Simulation summary

otherwise H-covered Si(001)-2×1 with rebonded SB steps, reaction Si2H6(g) → SiH3* + SiH3* (dissociative adsorption) at two neighbouring rebonded atoms at a step's foot (bare Si and bare Si), 4.73 nm² cell | transition-state theory on HSE06-D3(BJ)//r²SCAN+rVV10 (remark: r2SCAN+rVV10 missed its lab check on barriers) | log k (base 10, s⁻¹) referenced to the adsorbed state, T = 800 °C: 10.7 | log k (base 10, s⁻¹) referenced to the adsorbed state, T = 1000 °C: 10.9
a-SiO2 slab with a surface OH concentration of 4.1 per nm², reaction O-H* + SiH3Me → O-SiH2Me* + H2 (first ligand exchange), lateral cell size 1.45 nm² | transition-state theory on HSE06-D3(BJ)//r²SCAN+rVV10 with a CCSD(T) cluster correction (remark: r2SCAN+rVV10 missed its lab check on barriers; one patch of a glass that a learned potential made) | decadic logarithm of the unimolecular rate constant (s⁻¹) for reaction of the adsorbed complex at 300 °C: -3.9 | decadic logarithm of the unimolecular rate constant (s⁻¹) for reaction of the adsorbed complex at 400 °C: -1.7
(2×1) phase of H-capped Si(001), reaction GaCH3(g) + H* → GaH(CH3)* (insertion in a surface bond) at a surface Ge atom next to Si, lateral cell size 2.36 nm² | transition-state theory on rev-vdW-DF2//r²SCAN+rVV10 (remark: not checked against measurements) | decadic logarithm of the unimolecular rate constant (s⁻¹) for reaction of the adsorbed complex at 800 °C: 8.8 | decadic logarithm of the unimolecular rate constant (s⁻¹) for reaction of the adsorbed complex at 1000 °C: 9.3